Simulation summary

With optB88-vdW, we obtain for HgSnAsBi (R3m) (at 4 GPa) a density of electronic states g(E) within roughly 0.2 eV on either side of the Fermi level of 0.360 states/eV per atom.

With DFT (PBEsol), we obtain for Heusler InCu2Y (Fm-3m, no. 225) a density of electronic states g(E) within roughly 0.2 eV on either side of the Fermi level of 0.336 states/eV per atom, a mean Fermi velocity ⟨vF⟩ of 6.844 10⁵ m/s, an isotropic shear modulus μ (Hill approximation) of 43.02 GPa, a polycrystalline Young's modulus (Hill) of 112.6 GPa, an elastic stiffness constant C11 of 143.0 GPa and an elastic stiffness constant C12 of 75.51 GPa.

With DFT (PBEsol), we obtain for InSbS4 (Cmmm, no. 65) (under 4 GPa pressure) (remark: doubtful) a density of electronic states g(E) within roughly 0.2 eV on either side of the Fermi level of 0.178 states/eV per atom.

With DFT (PBE), we obtain for CuAl (P4/nmm, no. 129) a density of electronic states g(E) within roughly 0.2 eV on either side of the Fermi level of 0.261 states/eV per atom and a total energy with respect to the CsCl structure type of 9.22 meV atom⁻¹.

Calculations on LiMg (P-6m2) (on the lattice of LiCd) with DFT (PBEsol) yield a density of electronic states g(E) within roughly 0.2 eV on either side of the Fermi level of 0.484 states/eV per atom and a mean Fermi velocity ⟨vF⟩ of 8.205 10⁵ m/s.

Calculations on GaInNAs (R3m, no. 160) with r2SCAN+rVV10 yield a density of electronic states g(E) within roughly 0.2 eV on either side of the Fermi level of 0.308 states/eV per atom.

With DFT (LDA), we obtain for W3Ge2Si4 (I4/mmm, no. 139) ((001) in-plane biaxial strain of +1.5%) a density of electronic states g(E) within roughly 0.2 eV on either side of the Fermi level of 0.141 states/eV per atom.

Calculations on BAlAsSb (Pmm2) with PBEsol+D3(BJ) yield a density of electronic states g(E) within roughly 0.2 eV on either side of the Fermi level of 0.083 states/eV per atom.